wurtzite gallium mononitride (P6_3mc), S-Li pair (S_N–Li_Ga) by HSE06 -> complex binding energy (positive if bound) for p-type limit, EF = Ev 1.03 eV, complex binding energy (positive if bound) for EF = Ev + Eg/2 1.71 eV, complex binding energy (positive if bound) for n-type limit, EF = Ec 1.71 eV, complex binding energy (positive if bound) for neutral defects 3.93 eV
Ta4MoFe(100) surface (P4/mmm), top layer a half layer of Ta2Mo, then Ta2Fe by r2SCAN -> vertical relaxation of surface tantalum (negative towards the centre of the slab) -0.33 angstrom, vertical relaxation of surface molybdenum (negative towards the centre of the slab) -0.11 angstrom
Ba2OTe (P4/nmm), Te vacancy by DD-RSH-CAM -> (+/2+) CTL above the VBM 2.03 eV, (+/2+) CTL below the CBM 1.18 eV, (0/+) CTL above the VBM 2.94 eV, (0/+) CTL below the CBM 0.26 eV
Sr2AgAuO4(010) surface (C2/m), top layer O, then 2 Sr, from the bulk band edges by r2SCAN -> electron affinity 1.93 eV